{"compound": "freestanding (10-10)-oriented film of wurtzite GaN (P63mc, 5 cation layers thick)", "system": "without adsorbed species", "method": "r²SCAN+rVV10", "remark": "not checked against measurements", "tensile (+) or compressive (−) surface stress along the cell's 3.19 Å axis [N/m]": -1.95, "surface stress ⊥ 3.19 Å cell edge (+ tensile, − compressive) [N/m]": -1.16, "absolute value of the shear surface stress τxy with x parallel to the 3.19 Å lattice vector [N/m]": 0.00}